CaSiF6 in R-3
functional: EV93
electron band mass: 0.62 m₀

Pb₃Zn₄Se₇ in Cm
functional: SG4
electron band mass: 0.75 m₀

Na₅AgAs₂ in R3̄m
functional: DFT-r2SCAN
electron band mass: 0.16 m₀

C16H8N2 in P-1
functional: TASK
electron band mass: 2.40 m₀

Be₂HgZn₂Se₅ in R3m
functional: AK13
electron band mass: 0.29 m₀

mercuric fluoride in Pnma
functional: GLLB-SC
electron band mass: 0.32 m₀

15R-silicon carbide, +1.6% [11̄00] uniaxial strain, lateral dimensions fixed
functional: DFT (LDA)
electron band mass: 0.35 m₀
experiment: unstrained SiC (15R, R3m): electron mass = 1 m_e

C6H6S6 in P21/c, +0.8% uniaxial strain along [010]
functional: r2SCAN+D3(BJ)
electron band mass: 1.53 m₀

Pd₂GeS₆ in C2/m
functional: DFT-PBEsol
electron band mass: 0.71 m₀

Cs₂NaLi₂Br₅ in P1, uniaxially strained by +1.5% along [100]
functional: DFT-r2SCAN
remark: doubtful: the cell's symmetry or starting geometry may have kept it from a lower structure
electron band mass: 0.39 m₀

cesium hexafluorostannate in Fm3̄m
functional: DFT-r2SCAN
electron band mass: 0.67 m₀

CdB2O4 in I4/m
functional: DFT-HSE06
electron band mass: 0.61 m₀